DFT results

formula & case & theory & remark & result \\
\hline
Si + Ir system (two neutral atoms in free space) & lowest-energy electronic solution found & scalar-relativistic r2SCAN & - & highest occupied orbital energy (0.25 Å apart) -3.43 eV; highest occupied orbital energy (0.3 Å apart) -4.17 eV; highest occupied orbital energy (0.35 Å apart) -4.38 eV; highest occupied orbital energy (0.4 Å apart) -4.21 eV; highest occupied orbital energy (0.45 Å apart) -4.38 eV; highest occupied orbital energy (0.5 Å apart) -4.78 eV \\
Li + Ti system (two neutral atoms in free space) & lowest-energy electronic solution found & scalar-relativistic r2SCAN & - & highest occupied orbital energy (0.07 Å apart) -3.44 eV; highest occupied orbital energy (0.1 Å apart) -3.75 eV; highest occupied orbital energy (0.125 Å apart) -3.19 eV; highest occupied orbital energy (0.15 Å apart) -3.73 eV; highest occupied orbital energy (0.2 Å apart) -3.96 eV; highest occupied orbital energy (0.25 Å apart) -3.89 eV \\
H + Al system (two neutral atoms in free space) & lowest-energy electronic solution found & scalar-relativistic r2SCAN & - & highest occupied orbital energy (0.05 Å apart) -4.92 eV; highest occupied orbital energy (0.07 Å apart) -4.88 eV; highest occupied orbital energy (0.1 Å apart) -4.79 eV; highest occupied orbital energy (0.125 Å apart) -4.72 eV; highest occupied orbital energy (0.15 Å apart) -4.68 eV; highest occupied orbital energy (0.2 Å apart) -4.63 eV \\
C + Ta system (two neutral atoms in free space) & lowest-energy electronic solution found & scalar-relativistic r2SCAN & - & highest occupied orbital energy (1.1 Å apart) -3.97 eV; highest occupied orbital energy (1.2 Å apart) -4.20 eV; highest occupied orbital energy (1.3 Å apart) -4.52 eV; highest occupied orbital energy (1.4 Å apart) -4.85 eV; highest occupied orbital energy (1.5 Å apart) -5.10 eV \\
an isolated pair of neutral Sn and Hg atoms & lowest electronic state found & scalar-relativistic r2SCAN & - & highest occupied orbital energy (0.9 Å apart) -6.93 eV; highest occupied orbital energy (1 Å apart) -7.01 eV; highest occupied orbital energy (1.1 Å apart) -6.12 eV; highest occupied orbital energy (1.2 Å apart) -5.29 eV; highest occupied orbital energy (1.3 Å apart) -5.28 eV; highest occupied orbital energy (1.4 Å apart) -5.75 eV \\
Y + Nb system (two neutral atoms in free space) & lowest-energy electronic solution found & scalar-relativistic r2SCAN & the basis may hold a barely bound electron too tightly & highest occupied orbital energy (0.35 Å apart) -0.53 eV \\
an isolated pair of neutral Be and Sn atoms & lowest electronic state found & scalar-relativistic r2SCAN & - & highest occupied orbital energy (1.5 Å apart) -5.03 eV; highest occupied orbital energy (1.6 Å apart) -5.12 eV; highest occupied orbital energy (1.8 Å apart) -5.29 eV; highest occupied orbital energy (2 Å apart) -5.09 eV; highest occupied orbital energy (2.2 Å apart) -4.88 eV \\
Ar + V system (two neutral atoms in free space) & lowest-energy electronic solution found & scalar-relativistic r2SCAN & - & highest occupied orbital energy (1.1 Å apart) -4.07 eV; highest occupied orbital energy (1.2 Å apart) -3.77 eV; highest occupied orbital energy (1.3 Å apart) -3.51 eV; highest occupied orbital energy (1.4 Å apart) -3.28 eV; highest occupied orbital energy (1.5 Å apart) -3.02 eV; highest occupied orbital energy (1.6 Å apart) -2.83 eV \\